{"formula": "α-cristobalite SiO2(101) with 4.9 single silanols per nm²", "case": "reaction Y-O-H* + SiMe3(NMe2) → Y-O-SiMe3* + HNMe2 (next cycle's ligand exchange; following O-H* + YCp3 → O-Y(C5H5)2* + CpH and then O-Y(C5H5)2* + H2O → O-Y(C5H5)(OH)* + CpH and then O-Y(C5H5)(OH)* + H2O → O-Y(OH)2* + CpH; the grafted Y is bonded to three O and one OH of the surface), 1.63 nm² cell", "xc": "r²SCAN+rVV10", "remark": "a surface group had already gained or lost an atom, unlike in the equation; the reference surface relaxed to a lower form; the starting fragment isn't quite the equation's", "ZPE correction to the activation energy relative to the adsorbed state [eV]": -0.03, "zero-point energy correction to the transition-state energy relative to the separated reactants [eV]": -0.03, "ZPE correction to the pre-reaction adsorption energy [eV]": 0.01, "zero-point contribution to the reaction energy, with reactants and products each at infinite separation [eV]": 0.09}